First-principles data

When GaV2O4 (I41/amd) is calculated with r²SCAN, for the best-conducting or the mean polarisation, the first plasmon energy E<sub>p</sub> (best-conducting or mean polarisation) is 1.06 eV. When trigonal AlHf<sub>4</sub>N<sub>5</sub> (P3m1, #156) is calculated with r²SCAN, for the best-conducting or the mean polarisation, the first plasmon energy E<sub>p</sub> (best-conducting or mean polarisation) is 3.12 eV. When tetragonal LiBaTe<sub>2</sub> (P4/nmm, #129) is calculated with r²SCAN+rVV10, for the best-conducting or the mean polarisation, the first plasmon energy E<sub>p</sub> (best-conducting or mean polarisation) is 2.11 eV. We ran r²SCAN, for the best-conducting or the mean polarisation on cubic Li<sub>4</sub>ScZn<sub>12</sub>Al<sub>12</sub> (I-43m, #217) (remark: above a zero of ε1 at 0.87 eV that is too damped to count) and found that its first plasmon energy E<sub>p</sub> (best-conducting or mean polarisation) is 13.94 eV. We ran r²SCAN, for the best-conducting or the mean polarisation on tetragonal LiCuMn<sub>5</sub>Te<sub>8</sub> (P-42m, #111) (wavelength: 633, thickness: 10) and found that its first plasmon energy E<sub>p</sub> (best-conducting or mean polarisation) is 1.63 eV. When B2 PdIn is calculated with r²SCAN, for the best-conducting or the mean polarisation (remark: above a zero of ε1 at 3.73 eV that is too damped to count), the first plasmon energy E<sub>p</sub> (best-conducting or mean polarisation) is 11.57 eV. We ran r²SCAN, for the best-conducting or the mean polarisation on orthorhombic Al<sub>20</sub>Si<sub>4</sub>P<sub>15</sub> (Pmma, #51) (wavelength: 555, thickness: 200) (remark: above a zero of ε1 at 1.23 eV that is too damped to count) and found that its first plasmon energy E<sub>p</sub> (best-conducting or mean polarisation) is 16.92 eV. When tetragonal Nb<sub>2</sub>Se (P4/nmm, #129) is calculated with r²SCAN, for the best-conducting or the mean polarisation (remark: above a zero of ε1 at 0.82 eV that is too damped to count), the first plasmon energy E<sub>p</sub> (best-conducting or mean polarisation) is 21.21 eV. We ran r²SCAN, for the best-conducting or the mean polarisation on tetragonal Tm<sub>5</sub>Mg<sub>2</sub>S<sub>8</sub> (I4/mmm, #139) and found that its first plasmon energy E<sub>p</sub> (best-conducting or mean polarisation) is 2.06 eV. When orthorhombic Pd<sub>2</sub>PtHgIn<sub>2</sub> (Pmc2<sub>1</sub>, #26) is calculated with r²SCAN, for the best-conducting or the mean polarisation (remark: above a zero of ε1 at 3.60 eV that is too damped to count), the first plasmon energy E<sub>p</sub> (best-conducting or mean polarisation) is 10.76 eV. When orthorhombic Li<sub>5</sub>Ge<sub>4</sub> (Amm2, #38) (wavelength: 633, thickness: 10) is calculated with PBEsol, for the best-conducting or the mean polarisation, the first plasmon energy E<sub>p</sub> (best-conducting or mean polarisation) is 14.60 eV. When hexagonal Sr<sub>2</sub>AlRhO<sub>6</sub> (P6<sub>3</sub>/mmc, #194) is calculated with r²SCAN, for the best-conducting or the mean polarisation, the first plasmon energy E<sub>p</sub> (best-conducting or mean polarisation) is 0.86 eV. We ran r²SCAN, for the best-conducting or the mean polarisation on tetragonal Sc<sub>4</sub>NbOs<sub>4</sub>Rh (P4/m, #83) (remark: above a zero of ε1 at 1.40 eV that is too damped to count) and found that its first plasmon energy E<sub>p</sub> (best-conducting or mean polarisation) is 13.10 eV. We ran r²SCAN, for the best-conducting or the mean polarisation on cubic Hf<sub>3</sub>ON<sub>3</sub> (Pm-3m, #221) and found that its first plasmon energy E<sub>p</sub> (best-conducting or mean polarisation) is 1.95 eV. When rhombohedral Y<sub>15</sub>Bi<sub>4</sub>Mg<sub>5</sub>AsSe<sub>15</sub> (R-3m, #166) is calculated with r²SCAN+rVV10, for the best-conducting or the mean polarisation (remark: above a zero of ε1 at 1.80 eV that is too damped to count), the first plasmon energy E<sub>p</sub> (best-conducting or mean polarisation) is 15.86 eV. When orthorhombic Na<sub>3</sub>SnBi<sub>2</sub> (Fmmm, #69) is calculated with r²SCAN+rVV10, for the best-conducting or the mean polarisation (remark: above a zero of ε1 at 0.40 eV that is too damped to count), the first plasmon energy E<sub>p</sub> (best-conducting or mean polarisation) is 11.28 eV. We ran r²SCAN, for the best-conducting or the mean polarisation on monoclinic Ca<sub>7</sub>LaPt<sub>2</sub> (C2/m, #12) (wavelength: 633, thickness: 10) (remark: above a zero of ε1 at 3.39 eV that is too damped to count) and found that its first plasmon energy E<sub>p</sub> (best-conducting or mean polarisation) is 9.89 eV. We ran r²SCAN, for the best-conducting or the mean polarisation on orthorhombic Li<sub>2</sub>Ti<sub>3</sub>O<sub>6</sub> (Fddd, #70) and found that its first plasmon energy E<sub>p</sub> (best-conducting or mean polarisation) is 1.80 eV. We ran r²SCAN, for the best-conducting or the mean polarisation on cubic Hf<sub>27</sub>N<sub>26</sub> (Fm-3m, #225) (remark: above a zero of ε1 at 3.53 eV that is too damped to count) and found that its first plasmon energy E<sub>p</sub> (best-conducting or mean polarisation) is 16.66 eV. We ran r²SCAN, for the best-conducting or the mean polarisation on tetragonal Sr<sub>2</sub>Nd<sub>4</sub>Y<sub>2</sub>Bi<sub>4</sub>O<sub>6</sub>Te (I4/mmm, #139) and found that its first plasmon energy E<sub>p</sub> (best-conducting or mean polarisation) is 2.08 eV. We ran r²SCAN, for the best-conducting or the mean polarisation on Li3In7 (P63mc) and found that its first plasmon energy E<sub>p</sub> (best-conducting or mean polarisation) is 11.04 eV. We ran r²SCAN+rVV10, for the best-conducting or the mean polarisation on orthorhombic K<sub>2</sub>Li<sub>2</sub>Ba<sub>4</sub>Ag<sub>4</sub>Po<sub>3</sub>Te<sub>9</sub> (Pmm2, #25) (wavelength: 633, thickness: 10) and found that its first plasmon energy E<sub>p</sub> (best-conducting or mean polarisation) is 2.12 eV. We ran r²SCAN, for the best-conducting or the mean polarisation on cubic Na<sub>12</sub>MgZn<sub>12</sub>In<sub>4</sub>Ge<sub>16</sub> (I-43m, #217) (remark: above a zero of ε1 at 0.13 eV that is too damped to count) and found that its first plasmon energy E<sub>p</sub> (best-conducting or mean polarisation) is 12.70 eV. We ran r²SCAN+rVV10, for the best-conducting or the mean polarisation on cubic CaY<sub>7</sub>Bi<sub>2</sub>Se<sub>6</sub> (Fm-3m, #225) and found that its first plasmon energy E<sub>p</sub> (best-conducting or mean polarisation) is 1.82 eV. When monoclinic LiY<sub>2</sub>S<sub>3</sub> (C2/m, #12) is calculated with r²SCAN, for the best-conducting or the mean polarisation, the first plasmon energy E<sub>p</sub> (best-conducting or mean polarisation) is 1.74 eV. We ran r²SCAN, for the best-conducting or the mean polarisation on rhombohedral Mo<sub>4</sub>O<sub>9</sub>F<sub>3</sub> (R3, #146) (wavelength: 555, thickness: 200) (remark: above a zero of ε1 at 2.02 eV that is too damped to count) and found that its first plasmon energy E<sub>p</sub> (best-conducting or mean polarisation) is 5.42 eV. We ran r²SCAN, for the best-conducting or the mean polarisation on rhombohedral Pb<sub>2</sub>S<sub>3</sub> (R-3m, #166) and found that its first plasmon energy E<sub>p</sub> (best-conducting or mean polarisation) is 2.67 eV. When cubic AuBe<sub>2</sub> (Fd-3m, #227) (wavelength: 633, thickness: 10) is calculated with r²SCAN, for the best-conducting or the mean polarisation (remark: above a zero of ε1 at 2.12 eV that is too damped to count), the first plasmon energy E<sub>p</sub> (best-conducting or mean polarisation) is 18.10 eV. When trigonal Mg<sub>6</sub>Ti<sub>2</sub>TaO<sub>5</sub>N<sub>4</sub> (P-3m1, #164) is calculated with r²SCAN, for the best-conducting or the mean polarisation, the first plasmon energy E<sub>p</sub> (best-conducting or mean polarisation) is 2.11 eV. We ran r²SCAN, for the best-conducting or the mean polarisation on tetragonal LiGa<sub>3</sub> (P4<sub>2</sub>/mnm, #136) and found that its first plasmon energy E<sub>p</sub> (best-conducting or mean polarisation) is 13.25 eV. We ran r²SCAN+rVV10, for the best-conducting or the mean polarisation on tetragonal Na<sub>5</sub>Sn<sub>2</sub>Bi (P4/mmm, #123) and found that its first plasmon energy E<sub>p</sub> (best-conducting or mean polarisation) is 2.72 eV. We ran r²SCAN, for the best-conducting or the mean polarisation on cubic K<sub>12</sub>WO<sub>6</sub> (Im-3m, #229) (remark: above a zero of ε1 at 0.64 eV that is too damped to count) and found that its first plasmon energy E<sub>p</sub> (best-conducting or mean polarisation) is 1.87 eV.